At the HISS level, the (V<sub>N</sub>–H<sub>i</sub>) defect complex in beta-silicon nitride (N sublattice position coordinated by 3 Si atoms, mean separation 1.73 Å, total spin magnetization 1 μB (charge state +1), 0 μB (charge state 0), metastable state of the 0 defect) (remark: one charge is never the lowest (negative U); a lower electronic state was found; such values missed their lab check) shows a full width at half maximum of the emission band at 0 K for electron capture at charge +1 of 0.64 eV.
According to HISS, Te<sub>O</sub> in sapphire (aluminium oxide) (net spin moment: 1 μB for charge +5, 0 μB for charge +4, metastable defect configuration for charge +4) (remark: it has rearranged away from the named sites; an unsure charge correction; such values missed their lab check) has a full width at half maximum of the emission band at 0 K for electron capture at charge +5 of 0.63 eV and a 0 K emission peak width (FWHM) for capture of a VBM hole by the +4 charge state of 0.67 eV.
At the hybrid DFT (HSE06) level, Al<sub>N</sub> in wurtzite aluminum nitride (P6<sub>3</sub>mc) (spin magnetic moments of 2 and 3 μB in charge states +2 and +1, respectively) (remark: such values missed their lab check) shows a full width at half maximum of the emission band at 0 K for electron capture at charge +2 of 0.47 eV and a 0 K emission peak width (FWHM) for capture of a VBM hole by the +1 charge state of 0.41 eV.
At the HISS level, Pt<sub>C</sub> in cubic diamond (carbon) (net spin moment: 2 μB for charge 0, 3 μB for charge -1, metastable defect configuration for charge 0) (remark: such values missed their lab check) shows a full width at half maximum of the emission band at 0 K for electron capture at charge 0 of 0.20 eV and a 0 K emission peak width (FWHM) for capture of a VBM hole by the -1 charge state of 0.22 eV.
According to HISS, the (Be<sub>Ga</sub>–V<sub>N</sub>) defect complex in α-gallium(III) nitride (spin magnetic moments of 1 and 0 μB in charge states +1 and 0, respectively) (remark: one charge is never the lowest (negative U); such values missed their lab check) has a full width at half maximum of the emission band at 0 K for electron capture at charge +1 of 0.43 eV.
According to HISS, the (Sn<sub>Hf</sub>–Li<sub>i</sub>) defect complex in baddeleyite-type hafnium dioxide (net spin moment: 1 μB for charge 0, 0 μB for charge -1, metastable defect configuration for charge 0) (remark: one charge is never the lowest (negative U); the host also self-traps holes; such values missed their lab check) has a 0 K emission peak width (FWHM) for capture of a VBM hole by the -1 charge state of 0.60 eV.
At the DFT (r2SCAN) level, the (V<sub>Si</sub>–F<sub>i</sub>) defect complex in 4H-silicon carbide (hexagonal Si site, spin moment 1 μB in charge state 0 and 2 μB in charge state -1) (remark: the spin is unsure; may be a broken-symmetry spin state; such values missed their lab check) shows a full width at half maximum of the emission band at 0 K for electron capture at charge 0 of 0.32 eV and a 0 K emission peak width (FWHM) for capture of a VBM hole by the -1 charge state of 0.33 eV.
At the DD-r²SCAN level, the (Bi<sub>Si</sub>–C<sub>Si</sub>) defect complex in diamond cubic silicon (Fd-3m) (spin magnetic moments of 0 and 1 μB in charge states +1 and 0, respectively) (remark: such values missed their lab check) shows a full width at half maximum of the emission band at 0 K for electron capture at charge +1 of 0.13 eV and a 0 K emission peak width (FWHM) for capture of a VBM hole by the 0 charge state of 0.23 eV.
At the DD-r²SCAN level, Rh on Ga's site in zinc-blende GaAs (F-43m) (net spin 0 μB at charge +2 and 1 μB at charge +1) (remark: such values missed their lab check) shows a full width at half maximum of the emission band at 0 K for electron capture at charge +2 of 0.11 eV.
At the hybrid DFT (HSE06) level, Tc on Ge's site in rutile GeO2 (P42/mnm) (net spin 1 μB at charge +2 and 2 μB at charge +1) (remark: such values missed their lab check) shows a full width at half maximum of the emission band at 0 K for electron capture at charge +2 of 0.57 eV.
According to DFT (r2SCAN), Cu<sub>i</sub> in zinc-blende SiGe (F-43m) (ordered alloy, total magnetic moment 0 μB for q = +1 and 1 μB for q = 0) (remark: such values missed their lab check) has a full width at half maximum of the emission band at 0 K for electron capture at charge +1 of 0.05 eV and a 0 K emission peak width (FWHM) for capture of a VBM hole by the 0 charge state of 0.05 eV.
At the DFT (r2SCAN) level, the (C<sub>Si</sub>–F<sub>O</sub>) defect complex in α-quartz silicon dioxide (net spin moment: 0 μB for charge +1, 1 μB for charge 0, metastable defect configuration for charge 0) (remark: such values missed their lab check) shows a 0 K emission peak width (FWHM) for capture of a VBM hole by the 0 charge state of 0.88 eV.
According to hybrid DFT (HSE06), Au<sub>Hf</sub> in HZO (HfZrO<sub>4</sub>) (Pc) (net spin moment: 1 μB for charge -4, 0 μB for charge -5, metastable defect configuration for charge -4) (remark: one charge is never the lowest (negative U); it has rearranged away from the named sites; an unsure charge correction; the host also self-traps holes; such values missed their lab check) has a 0 K emission peak width (FWHM) for capture of a VBM hole by the -5 charge state of 0.46 eV.
At the HISS level, O<sub>i</sub> in cubic yttrium(III) oxide (spin magnetic moments of 1 and 0 μB in charge states -1 and -2, respectively) (remark: one charge is never the lowest (negative U); the host also self-traps holes; such values missed their lab check) shows a 0 K emission peak width (FWHM) for capture of a VBM hole by the -2 charge state of 0.53 eV.
According to HISS, Ca<sub>Sn</sub> in rutile stannic oxide (P4<sub>2</sub>/mnm) (spin magnetic moments of 3 and 2 μB in charge states +1 and 0, respectively) (remark: the spin is unsure; such values missed their lab check) has a full width at half maximum of the emission band at 0 K for electron capture at charge +1 of 0.55 eV.
According to DFT (r2SCAN), K<sub>Ga</sub> in monoclinic gallia (Ga site surrounded by 6 O atoms averaging 2.00 Å away, m<sub>tot</sub>(q = -1) = 1 μB, m<sub>tot</sub>(q = -2) = 0 μB) (remark: one charge is never the lowest (negative U); such values missed their lab check) has a full width at half maximum of the emission band at 0 K for electron capture at charge -1 of 0.57 eV.
At the DD-r²SCAN level, Os on Mg's site in MgO (Fm-3m) (net spin 3 μB at charge +3 and 2 μB at charge +2) (remark: such values missed their lab check) shows a 0 K emission peak width (FWHM) for capture of a VBM hole by the +2 charge state of 0.72 eV.